{"formula": "Sr6ZnBi2", "sg": "P-62m", "case": "(10-10)-oriented surface, slab thickness = 22.9 Å", "xc": "HSE06 hybrid DFT", "work function φ [eV]": 2.53}
{"formula": "Ni8Sn2Sb", "sg": "Immm", "case": "(001) surface, 5.5 Å film", "xc": "DFT-LDA", "work function φ [eV]": 4.76}
{"formula": "Nb3MoRu2", "case": "(010)-oriented film, ~13 Å thick ({110} of the parent cubic lattice), outermost Ru replaced by Rh", "xc": "HISS", "work function φ [eV]": 4.58}
{"formula": "Yb3AuIn3Ge2", "sg": "P-62m", "case": "(10-10)-oriented surface, slab thickness = 6.3 Å", "xc": "DFT (PBEsol)", "work function φ [eV]": 3.57}
{"formula": "TaMoB", "sg": "Cmcm", "case": "(001)-oriented surface, slab thickness = 6.3 Å", "xc": "DFT (PBEsol)", "work function φ [eV]": 3.98}
{"formula": "CuGe2As3", "sg": "Imm2", "case": "(100)-oriented surface, slab thickness = 7.9 Å", "xc": "TM", "work function φ [eV]": 4.83}
{"formula": "TiNbFe4", "sg": "P-3m1", "case": "(10-10)-oriented surface, slab thickness = 4.0 Å", "xc": "PBEsol+SOC", "remark": "doubtful", "work function φ [eV]": 4.25}
{"formula": "Mn3Si", "sg": "Pmmn", "case": "(001) surface, 12.7 Å film", "xc": "DFT (PBEsol)", "remark": "doubtful", "work function φ [eV]": 4.66}
{"formula": "TaRhCuGa", "sg": "F-43m", "case": "(110)-oriented surface, slab thickness = 6.5 Å", "xc": "r2SCAN meta-GGA", "work function φ [eV]": 4.59}
{"formula": "rammelsbergite (NiAs2)", "sg": "Pnnm", "case": "(100) surface, 4.7 Å film", "xc": "r2SCAN meta-GGA", "work function φ [eV]": 4.93}
{"formula": "Zr2TiNbN4", "sg": "P4mm", "case": "(110)-oriented surface, slab thickness = 11.1 Å", "xc": "vdW-DF3-opt2", "work function φ [eV]": 2.97}
{"formula": "hexagonal PdTe", "case": "(10-10)-oriented surface, slab thickness = 14.4 Å", "xc": "r2SCAN meta-GGA", "work function φ [eV]": 4.93}